Compound; Space group; Case; Functional; Formation energy [eV]
Cs5As3O10; P41212; neutral O vacancy, in the oxygen-rich limit; r2SCAN+rVV10; 2.05
Ag2HgSnTeS3; Cm; neutral Te vacancy, Te-rich; r2SCAN+rVV10; 1.25
YbHf7O6N6; Pa-3; neutral N vacancy, N-rich; r2SCAN; 4.37
PbBe2Si2O7; Pmn21; neutral O vacancy, in the oxygen-rich limit; r2SCAN; 5.90
RuTeSe; P213; neutral Te vacancy, in the tellurium-rich limit; r2SCAN+rVV10; 4.12
Lu3HfV4O12; P21/m; neutral O vacancy, in the oxygen-rich limit; r2SCAN; 6.09
Si5O(AsO4)6; R-3; neutral O vacancy, O-rich; r2SCAN; 2.27
Ni14Cu10Ag3; P-3m1; neutral Cu vacancy, Cu-rich; r2SCAN; 1.22
ordered Hg0.5Cd0.5Te0.2S0.8; P21; neutral Cd vacancy, in the cadmium-rich limit; r2SCAN; 3.34
HfZr2S6; P-31m; neutral S vacancy, S-rich; r2SCAN+rVV10; 3.75
Ca3CdZnAs2S2; R3m; neutral S vacancy, in the sulfur-rich limit; r2SCAN+rVV10; 5.39
Y5Zr3N8; R-3m; neutral N vacancy, in the nitrogen-rich limit; r2SCAN; 4.22
MgZr2O5; Cmcm; neutral O vacancy, in the oxygen-rich limit; r2SCAN; 6.72
Mg3Sc10N12; R3; neutral N vacancy, N-rich; r2SCAN; 2.22
Pr2PdHfO7; Imma; neutral O vacancy, O-rich; r2SCAN; 2.08
NaFe2(AsO4)(SO4)2; P-1; neutral O vacancy, in the oxygen-rich limit; r2SCAN+rVV10; 2.40